Computed values

bare InP(110), etch step *InCl + HCl(g) → *InCl-Cl + H (on 1 P), where Cl is shared with In (HCl splitting its H-Cl bond; once the site has reacted with 1 HCl), 1.47 nm² cell by RPBE//r²SCAN+rVV10 (remark: not checked against measurements; a higher saddle may lie on the way; the product is barely a minimum; the saddle covers only a later part of the step; the saddle covers only part of the step) -> transition-state energy relative to the final state, E<sub>TS</sub> − E<sub>FS</sub> 0.08 eV
C at the Σ5 (210)[001] symmetric tilt grain boundary in fcc Au, one solute atom per 0.76 nm² by r2SCAN (remark: not checked against measurements) -> interstitial free-surface segregation energy relative to bulk Au, solute left where the cleavage places it (negative when bound) -0.99 eV
vitreous LaAlO<sub>3</sub>, reaction La-O + H2 → La-H + H-O of one molecule with one La-O bond, reaction at the bond whose TS lies lowest of those examined by r²SCAN on r²SCAN+rVV10 geometries (remark: barely checked against measurements; a learned potential made the glass; probably about 0.2 eV too low, to judge by coupled cluster on molecules; the search is unsure in glasses with a metal; the attacked bond doesn't fully break) -> E<sub>act</sub> with respect to the molecule's most favorable state next to the bond 0.30 eV
NaCl-type AlN with 4.17% Be and 4.17% Si substitution on the cation sublattice, 0 GPa, Al<sub>44</sub>Be<sub>2</sub>Si<sub>2</sub>N<sub>48</sub> quasirandom supercell, single configuration by r²SCAN+rVV10 (remark: this method missed its lab check) -> energy difference from the wurtzite phase, E − E<sub>wurtzite</sub> 352.3 meV per formula unit
2H-WSe<sub>2</sub>:Cl (P63/mmc, 6.25% Se-site substitution, [Cl] = 2.0×10²¹ cm⁻³), layered bulk, neutral dopants in a periodic supercell, undoped r2SCAN+rVV10 lattice parameters, without SOC by r²SCAN on r²SCAN+rVV10 geometries (remark: not checked against measurements; the mass is rough, as the band is strongly mixed) -> v<sub>doped</sub>/v<sub>undoped</sub> (band velocity at the Fermi surface, supercell folding corrected) 0.88
amorphous In-Zn oxide (In:Zn = 1:3), Zn atom (bonded to 4 O; 2.33 Å from the defect) at interstitial H (charge +1; as a hydroxyl; nearest metals Zn at 2.3 Å, Zn at 2.5 Å, Zn at 2.5 Å, Zn at 2.5 Å and In at 2.6 Å) by LAK on r²SCAN geometries (remark: such values missed their lab check; a learned potential made the glass) -> zinc-67 quadrupolar coupling C_Q 19.2 MHz
reactant complex of the gas-phase abstraction Ir(EtCp)(CO)2 + NH2 → Ir(cyclo[C(CHCH3)CHCHCHCH])(CO)2 + NH3, in the doublet electronic state by PBE0-D3(BJ)//ωB97X-D3(BJ) (remark: not checked against measurements) -> ΔH(298 K) relative to separated reactants -17.5 kJ/mol
GaN (P63mc) with Pb on 1.39% of the Ga sites (6.1×10²⁰ cm⁻³), periodic array of neutral dopants, at the undoped r2SCAN lattice, no spin-orbit coupling by TASK on r²SCAN geometries (remark: not checked against measurements) -> calculated ⟨E⟩ − E<sub>v</sub> of the majority-spin impurity band in the bandgap 2.11 eV, calculated energy of the in-gap impurity band bottom in the majority-spin channel with respect to the valence band edge 1.96 eV, calculated upper edge of the majority-spin impurity band in the gap, measured from the valence band maximum 2.15 eV, fractional occupation of the majority-spin impurity band in the band gap 100 %, Pb character of the majority-spin in-gap impurity band 32 %, contribution of the atoms neighboring Pb to the majority-spin in-gap impurity band 53 %
quartz-type GeO<sub>2</sub>, Ti<sub>Ge</sub>, charge +1, spin 1/2, about C1 symmetry, nucleus: Ti with 4 O at 1.76 to 1.99 Å, part of the defect, 1.99 Å from the atom with the most spin by PBEsol on HSE06 geometries (remark: transition-metal guests' couplings missed their lab check; a lower, rearranged state exists; the orbital term is left out, and may be large) -> dipolar hyperfine constant T for ⁴⁷Ti (A∥ = a<sub>iso</sub> + 2T) -0.18 MHz
wurtzite AlN (P63mc), B on Al's site next to interstitial N, charge 0, spin 1/2, about Cs symmetry, nucleus: Al with 4 N at 1.88 to 1.91 Å, 4.21 Å from the atom with the most spin, mean of 2 alike by PBEsol on HSE06 geometries -> aluminum-27 nuclear quadrupole coupling eQV_zz/h 1.64 MHz, spin-up minus spin-down electron count in the atom's Voronoi cell 0.004 electrons
gaseous CrCpF⁺, quartet, cation of: (cyclopentadienyl)fluorochromium by ωB97X-D3(BJ) -> net Hirshfeld charge on the Cr atom 0.85 e, Hirshfeld charge on the Cp ligand 0.41 e, net Hirshfeld charge on the F atom -0.26 e, unpaired spin population on chromium from Hirshfeld analysis 3.01, integrated spin density on the cyclopentadienyl moiety (Hirshfeld partitioning) -0.07, unpaired spin population on fluorine from Hirshfeld analysis 0.06
clean Ge(001)-2×1, reaction Sb(CH3)3(g) → Sb(CH3)2* + CH3* (dissociative adsorption; the two halves go to facing atoms of two dimer rows) at whichever two nearby dimer atoms give the lowest path (bare Ge and bare Ge), 2.56 nm² cell by r²SCAN+rVV10 (remark: not checked against measurements) -> pre-reaction adsorption energy, negative when bound -1.50 eV, E<sub>rxn</sub> (product vs. separated reactants) -1.79 eV, ΔE<sub>rxn</sub> from the separated reactants to the product, at the most favourable site found -2.33 eV
tungsten at the Σ17 (410)[001] symmetric tilt grain boundary in fcc copper, dopant on Cu site, 1.26 dopant atoms/nm² by LAK + Landauer transport (remark: the same calculation in r2SCAN missed its lab check on pure metals' clean boundaries; may not be converged) -> additional specific resistance due to the solute 0.273 fΩ m², resistance-area product 0.406 fΩ m², R̄ 31.5 %, areal Landauer conductance 0.7759 ×10¹⁵ S/m²
diffusion of the Si self-interstitial along the coincidence interface of tetragonal MoSi2(110) with two sheets of graphene, coincidence lattice of 4:13 surface meshes, azimuthal rotation 13.9°, graphene strained by 2.1% and 1.8% by r²SCAN+rVV10 (remark: the same calculation in r2SCAN missed its lab check; an idealized interface) -> point-defect segregation energy from bulk MoSi<sub>2</sub> (negative if exothermic) -4.09 eV
interstitial H near the interface of Al2O3 on 4H-SiC(0001), 2.4 Å into the amorphous Al2O3 from interface 2, the C face, (000-1), of 4H-SiC against Al2O3, bonded to 1 O at charge +1, bonded to 2 Al at charge -1 by HSE06 (remark: one site in one model; its depth differs with its charge; this method missed its lab check; includes rebonding) -> mass-weighted displacement ΔQ between charge states +1 and -1 16.5 amu^½ Å
a CuInP2S6-type monolayer of AgLaP2Se6, uniform polarization reversal at fixed lattice, starting with the dipole pointing down, s is the path length over all atoms by r²SCAN+rVV10 (remark: not checked against measurements) -> vacuum-to-vacuum electrostatic potential step (top minus bottom, s = 0.25 Å) -0.15 V, vacuum-to-vacuum electrostatic potential step (top minus bottom, s = 0.51 Å) -0.10 V, vacuum-to-vacuum electrostatic potential step (top minus bottom, s = 0.76 Å) -0.06 V, vacuum-to-vacuum electrostatic potential step (top minus bottom, s = 0.99 Å) -0.03 V, vacuum-to-vacuum electrostatic potential step (top minus bottom, s = 1.26 Å) 0.00 V
Ru/Si-terminated CsCl-type RuSi(110) precovered with 14.4 Si per nm², with NH<sub>2</sub> adsorbed, A = 0.97 nm² by RPBE//rev-vdW-DF2 (remark: the same calculation in rev-vdW-DF2 missed its lab check on clean surfaces; the surface itself rearranges) -> formation energy relative to NH<sub>3</sub>(g) and H<sub>2</sub>(g) -0.30 eV, adsorption energy penalty vs. the clean surface (positive = weaker binding) -0.48 eV
hafnium nitride HfN (Fm-3m), Os<sub>N</sub> by r2SCAN -> net Bader charge of osmium -2.13 e, μ(Os) 0 Bohr magnetons, Ω<sub>rel</sub> 18.2 Å^3, minimum Os-Hf distance 2.43 Å
amorphous gallium-zinc oxide (5:1 Ga:Zn), Ga atom (bonded to 5 O at 1.87 to 2.03 Å), melt-quench model no. 4, without defects by r2SCAN (remark: such values missed their lab check; a learned potential made the glass) -> ⁷¹Ga NMR quadrupolar coupling parameter C_Q -21.2 MHz, quadrupolar asymmetry 0.45
HF-assisted oxidation of Si(OSiH<sub>3</sub>)<sub>2</sub>(SiH<sub>3</sub>)-H at its Si-H bond by H<sub>2</sub>O<sub>2</sub> in aqueous solution (Si native oxide cluster model), multi-step oxidation pathway, 3 extra explicit waters, 1 mol L⁻¹ pre-associated etchant by PBE0-D3(BJ)/SMD//B3LYP-D4 (remark: this method missed its lab check) -> Gibbs free energy of the reactant complex relative to the separated reactants at 25 °C 30.5 kJ/mol, ΔG<sub>IM</sub> relative to the sum of the isolated reactants (adduct intermediate, T = 25 °C) 69.8 kJ/mol, Gibbs free energy of TS2 (H–O formation, Si–H and O–O cleavage, H transfer) relative to the separated reactants at 25 °C 111.7 kJ/mol, relative Gibbs energy of the post-reaction complex (25 °C, separated reactants as zero) -434.8 kJ/mol
fluorine-terminated m-HfO<sub>2</sub>(-111) with a F surface density of 18.3 nm⁻², ligand transfer F* + Zn(CH3)2 → CH3* + ZnF(CH3), which hands CH3 to a top Hf atom (originally bonded to 5 F and 3 O), cell area 1.31 nm² by r²SCAN+rVV10 (remark: this method missed its lab check on barriers; a lower path may exist; a more strongly bound state lies off this path; the starting site has a lower form; the surface is metastable, as it has a lower form) -> overall barrier including desorption (largest rise from any state to a later one) 1.68 eV
OH⁻-mediated Ge–Si bond scission in the SiGe model cluster Ge(SiH<sub>3</sub>)<sub>2</sub>F-SiH<sub>3</sub> in water, plus 3 explicit H2O, etchant conc. 1 M, proceeding associatively by r²SCAN-D4/SMD//B3LYP-D4 (remark: this method missed its lab check; ωB97M-V's barriers for Ge and SiGe are far above those from measured etch rates) -> free energy of activation ΔG<sub>act</sub> (25 °C, max. rise from reactants or any prior minimum) 108.3 kJ/mol, log10 of the Eyring rate constant per bond (s⁻¹) at 25 °C and 1 M etchant -6.2
the aqueous oxidation of the Si-Ge bond of SiH2(OH)-GeH3 (a cluster model of SiGe) by H2SO5, 3 further explicit waters, etchant at 1 mol/L, its parts already together, multistep oxidation by r²SCAN-D4/SMD//B3LYP-D4 (remark: this method missed its lab check; no saddle was found, so a constrained structure stands in for it) -> G<sub>rel</sub> of the 1st TS (Si–O formation with 2-fold H transfer, 25 °C, separated reactants as reference) 62.1 kJ/mol
H-terminated InN(0001) apart from the reaction site, reaction H2(g) + Cl* → H* + HCl(g) (exchange with a surface group; the molecule's H atom bonds to the surface group's Cl atom, and the rest of the molecule stays on the surface) at a surface In atom, H coverage of 3/4 monolayer, adjacent In-H group, surface supercell of 1.30 nm² by r²SCAN+rVV10 (remark: not checked against measurements) -> pre-reaction adsorption energy, negative when bound -0.20 eV, reaction energy with both reactants and products at infinite separation 1.38 eV